Simulation summary

BaBr6CaCd [P-31c]
functional: r2SCAN+rVV10
average QTAIM atomic volume of Ba: 29.0 Å³
average QTAIM atomic volume of Ca: 13.7 Å³
average QTAIM atomic volume of Cd: 17.0 Å³
average QTAIM atomic volume of Br: 41.5 Å³

Ga2MnS3Se [P1]
functional: r²SCAN
45 component of the elastic stiffness tensor in Voigt notation: -0.3 GPa
46 component of the elastic stiffness tensor in Voigt notation: -0.6 GPa
56 component of the elastic stiffness tensor in Voigt notation: 0.6 GPa

Mg8Pd2Pt [Immm]
functional: r²SCAN
shear modulus G: 32.4 GPa
modulus of elasticity: 84.4 GPa
negative ratio of transverse to axial strain: 0.30
density ρ: 4.98 g/cc
incompressibility K: 71.2 GPa
universal anisotropy index (5G_V/GR + KV/KR − 6): 1.2

MgZn2Cr3O8 [R-3m]
functional: r2SCAN+U
first-neighbor distance r(Cr–O): 1.95 Å
first-neighbor distance r(Zn–O): 1.96 Å
first-neighbor distance r(Mg–O): 2.05 Å

CoCuHfRh [Pmmm]
functional: r²SCAN
volume: 13.8 Å^3/atom

BaGa7 [C2/m]
functional: r²SCAN
L* value: 86
CIELAB a*: 0.00
CIELAB yellow-blue coordinate b*: 1
CIE 1976 a,b chroma: 1

Eu3Ga4Ni4 [I-43m]
functional: r²SCAN
imaginary part of the interband dielectric function at 0.5 eV: 109
imaginary part of the interband dielectric function at 0.75 eV: 65
imaginary part of the interband dielectric function at 1 eV: 33
imaginary part of the interband dielectric function at 1.25 eV: 15
imaginary part of the interband dielectric function at 1.5 eV: 15
imaginary part of the interband dielectric function at 2 eV: 15

Mn6NiPt [P4/mmm]
functional: r²SCAN
unscreened Drude plasma energy: 4.10 eV
minimum principal-axis bare plasma energy ħω_p,min: 3.65 eV
ħω of the lowest plasmon: 11.56 eV
solar absorptance of an opaque sample: 46 %
fraction of daylight transmitted by a 10-nm-thick film: 20 %
hyperbolic window width: 0.00 eV